Computed values

crystal, case, theory, remark, result
Al(CH3)(OH)2···H2O precursor complex on the gas-phase protolysis pathway to Al(OH)3 + CH4, singlet state, ωB97X-D3(BJ), -, Al–C distance (bond broken in the reaction) 1.95 Å; MBO(Al–C) for the bond broken during the reaction 1.07; H–O distance (bond broken in the reaction) 0.97 Å; MBO(H–O) for the bond broken during the reaction 0.94; r_Al–O (bond formed during the reaction) 1.99 Å; Al-O MBO (bond formed on reaction) 0.51
"indium gallium oxide (amorphous, 1 In per 1 Ga)", "O atom (bonded to 2 In and 1 Ga; 3.75 Å from the defect) at an O vacancy (charge +2; the missing O was bonded to 3 In and 1 Ga; nearest metals In at 2.1 Å, Ga at 2.2 Å, In at 2.3 Å, In at 2.6 Å and Ga at 3.4 Å)", r²SCAN, "not checked against measurements; a learned potential made the glass; without the cell's charged background, about 0.2 eV higher per unit of positive charge; with the core hole its sign may differ", initial-state ΔBE(O 1s) vs. the O mean in the defect-free film -0.20 eV; initial-state chemical shift of the O 1s XPS binding energy from the same atom's defect-free value 0.04 eV
wurtzite aluminum nitride, "N self-interstitial, charge +3, Cs symmetry, local vibrational mode: the only one, mainly a stretch of N-N", RPBE at r2SCAN's lattice, -, harmonic vibrational frequency 2009 1/cm
sixfold-coordinated site on ScF3(100), "reaction Sc(PMe3)* + PMe3(g) → Sc(PMe3)2* at a top Sc atom (originally bonded to 6 F), 1.62 nm² supercell", RPBE//r2SCAN+rVV10, not checked against measurements; a state may be metastable, energy of reaction for ligand uptake 1.05 eV
As vacancy near the interface of Al2O3 on As-terminated In0.5Ga0.5As(001), "1.1 Å into the In0.5Ga0.5As from interface 1, the upper As-terminated (001) face of In0.5Ga0.5As against Al2O3, at a site bonded to 1 Al + 1 Ga + 1 In", HISS, one site in one model; a metastable level in HSE06; not converged with the cell's size; the same calculation in HSE06 missed its lab check, Fermi level position above the In0.5Ga0.5As VBM where the stable charge state changes between +3 and +2 0.67 eV; Fermi level position above the In0.5Ga0.5As VBM where the stable charge state changes between +2 and +1 0.11 eV
the reaction SiIN(CH3)2* → N(CH3)2* + SiI* on Si-terminated HfSi(210) (axes b < c < a), -, RPBE//rev-vdW-DF2, not checked against measurements, "reaction energy E_rxn, non-interacting separate adsorbates 0.23 eV"
the reaction SiH3CH3* → CH3* + SiH3* on Ru/Si-terminated CsCl-type RuSi(110) precovered with 2.1 tmm per nm², "0.97 nm² cell, tmm: trimethylenemethane", RPBE//rev-vdW-DF2, the surface itself rearranges, "transition-state energy relative to the separately adsorbed products 1.83 eV; E_TS − E(gas-phase reactant) 1.67 eV; change in transition-state energy from the clean surface, with both energies relative to the gas 1.07 eV"
α-quartz SiO2(10-10) with 7.6 vicinal silanols per nm², "band of the Si-O stretch of O bonded to Hf and Si (mixed with the bend of OH bonded to Hf and Si; one mode per cell) at the reacting site after the step O-H* + HfCl4 → O-HfCl3* + HCl, 1.3 nm² surface cell", PBEsol, "not checked against measurements; the product may have lower forms; rough, from few k-points", "infrared band strength per cell, summed over the two in-plane axes 700 km/mol"